Task: estimate the r2SCAN+U result for double perovskite Ca₂NiWO₆ (remark: without scattering by spins).
Answer: lattice thermal conductivity along a at 300 K by the Boltzmann equation in r2SCAN+U 5.07 W/(m K), lattice thermal conductivity along b at 300 K by the Boltzmann equation in r2SCAN+U 4.67 W/(m K), lattice thermal conductivity along c at 300 K by the Boltzmann equation in r2SCAN+U 5.23 W/(m K), lattice thermal conductivity in its best direction at 300 K by the Boltzmann equation in r2SCAN+U 5.60 W/(m K) and mean lattice thermal conductivity with one isotope of each element at 300 K by the Boltzmann equation in r2SCAN+U 5.12 W/(m K)